wurtzite-structure GaN with an overall cation-site Sc fraction of 50% and the dopants filling adjacent cation layers along c in turn (variable-cell relaxation to zero stress, Ga24Sc24N48 supercell) was studied in GGA-PBEsol (remark: not checked against measurements), where its kt^2 equals 5.2 %.
wurtzite ZnO alloyed with Na and Al at 4.17% and 4.17% of the cation sites, respectively (σ = 0, single SQS configuration, Zn44Na2Al2O48) was studied in r²SCAN (remark: not checked against measurements), where its kt^2 equals 7.9 %.
Within LDA, wurtzite AlN alloyed with Sr and Ti at 12.5% and 12.5% of the cation sites, respectively (σ = 0, single SQS configuration, Al36Sr6Ti6N48) (remark: the same calculation in r2SCAN+rVV10 missed its lab check) is found to have a kt^2 of 6.5 %.
wurtzite GaN with Zn on 8.33% of the cation sites and Zr on 8.33% of the cation sites ((0001) film at -2% biaxial strain, one quasi-random Ga40Zn4Zr4N48 cell) was studied in r2SCAN+rVV10 (remark: not checked against measurements), where its kt^2 equals 1.8 %.
Within r²SCAN, wurtzite-type AlN with gadolinium substituted on 8.33% of the cation sites ((0001) film, in-plane biaxial strain +3%, a single quasi-random Al44Gd4N48 configuration) (remark: the same calculation in r2SCAN+rVV10 missed its lab check) is found to have a kt^2 of 15.5 %.
Within r2SCAN+rVV10, wurtzite AlN alloyed with Mg and Hf at 12.5% and 12.5% of the cation sites, respectively (σ = 0, single SQS configuration, Al36Mg6Hf6N48) (remark: this method missed its lab check) is found to have a kt^2 of 18.5 %.
Within LDA, wurtzite-type GaN with yttrium substituted on 8.33% of the cation sites ((0001) film, in-plane biaxial strain +1%, a single quasi-random Ga44Y4N48 configuration) (remark: not checked against measurements) is found to have a kt^2 of 5.0 %.
wurtzite-type Zn0.67Mg0.33O containing 8.33 at.% substitutional selenium on an anion basis (σ = 0, single SQS configuration, Zn32Mg16O44Se4) was studied in r²SCAN (remark: not checked against measurements), where its kt^2 equals 10.1 %.